Calculated properties

According to LAK on r²SCAN+rVV10 geometries, 2H-stacked MoS2 (P63/mmc) in which titanium substitutes for 2% of the molybdenum atoms (impurity density 3.7×10²⁰ cm⁻³) (layered bulk, neutral dopants in a periodic supercell, undoped r2SCAN+rVV10 lattice parameters, without SOC) (remark: not checked against measurements; its carriers just fill a band of the ordered array, and might be free in a random alloy) has an energy of the conduction valley at K relative to the band edge in the undoped host of 0.038 eV and a doping-induced change in the K conduction-valley energy relative to the CBM of -0.001 eV.
According to HSE06 on r²SCAN+rVV10 geometries, 2H-stacked MoS2 (P63/mmc) in which osmium substitutes for 4.17% of the molybdenum atoms (impurity density 7.7×10²⁰ cm⁻³) (bulk layered host, neutral dopants in periodic supercell geometry, lattice held at undoped r2SCAN+rVV10 values, site sym. mm2, w/o SOC) (remark: not checked against measurements) has an energy of the conduction valley at K relative to the band edge in the undoped host of 0.001 eV and a doping-induced change in the K conduction-valley energy relative to the CBM of -0.038 eV.
At the r²SCAN on r²SCAN+rVV10 geometries level, 2H-MoTe2 (P63/mmc) with Br on 2.08% of the Te sites (5.4×10²⁰ cm⁻³) (bulk layered crystal, periodic array of neutral dopants, at the undoped r2SCAN+rVV10 lattice, site symmetry m, no spin-orbit coupling) (remark: not checked against measurements; another form is close in energy, and other methods may prefer it) shows an energy of the conduction valley at K relative to the band edge in the undoped host of 0.139 eV, a doping-induced change in the K conduction-valley energy relative to the CBM of -0.005 eV, an undoped-host depth of the valence-band extremum at K below the valence-band edge of 0.071 eV and a variation with doping of the valence-band valley depth at K below the VB maximum of -0.012 eV.